compound, space group, case, theory, result
marcasite FeS2, "Pnnm, No. 58", (001) in-plane biaxial strain of +1.5%, PBE, maximum distance from S to its first-shell neighbors 2.294 Å; out-of-plane strain ε⊥ for the (001) orientation -0.714 %
PbSnSTe, Pmmn, +1.2% uniaxial strain along [001], PBE, maximum distance from S to its first-shell neighbors 3.126 Å; average lateral strain -0.330 %